DFT results

At the SevenNet-0 (machine-learned potential) level, Sc2AsO (R-3m) (remark: doubtful: it relaxed to a cell whose proportions differ from the given one's by over 8%) shows a G_Hill of 35.17 GPa, a Hill Young's modulus EH of 95.81 GPa, a c11 of 133.1 GPa, a c12 of 87.29 GPa, a c13 of 106.5 GPa and a c33 of 228.2 GPa.
According to HSE06, Zn at the Cu position in Rh₂Cu (P3̄m1) (1-in-9 replacement) has a substitution energy E_sub of -0.9 eV.
According to r2SCAN+rVV10, Sc3Ni4Ge2Si2 (Immm) has an electronic density of states near the Fermi level (within about 0.4 eV) of 0.471 states/eV per atom.
At the PBEsol level, BaMgCuAs2 (I-4m2) shows a volume per atom of 22 Å^3/atom.